Simulation summary

Task: estimate the PBE result for TiC/HfO2 (1.8 nm)/SiO2 (0.7 nm) gate stack with 3 N in the oxygen plane and 3 Al plus 1 Si in the contact plane.
Answer: threshold voltage 0.828 V, log10 of the gate leakage -8.43 A/cm², effective work function 5.03 eV and work of separation 5.93 J/m²